First-principles data

formula, space group, functional, remark, "E_mix (ref. CsAuBr3 and CsAuI3, both I4/mmm) [meV atom⁻¹]"
ordered CsAuI2.5Br0.5, Fmm2, DFT-r2SCAN, doubtful: it includes the strain energy of another functional's geometry, 3.088